Calculated properties

Ru(0001) on WB(110) (α-MoB structure) by r2SCAN+rVV10 (remark: this method failed its lab check) => interfacial cleavage energy 4.53 J/m², work of adhesion (limited to the metal's work of cohesion) 4.53 J/m², wetting angle θ 67 deg
Al0.5B0.5O0.33N0.78–4H-SiC interface by r²SCAN (remark: a learned potential made the glass) => insulator density 2.506 g cm⁻³, electronic dielectric constant of the gate insulator 3.417
amorphous Pr0.8B0.2O1.5 on monolayer WS2 by r²SCAN (remark: a learned potential made the glass; this method failed its lab check) => insulator density 5.920 g cm⁻³, electronic dielectric constant of the gate insulator 3.899
Pm-3m BaMoO3(100) on I4/mmm Ba2SnO4(001) by r2SCAN+rVV10 with HSE06 band edges (remark: this method failed a lab check: a barrier's change between two metals on one substrate) => electron Schottky barrier 0.75 eV, hole Schottky barrier 3.67 eV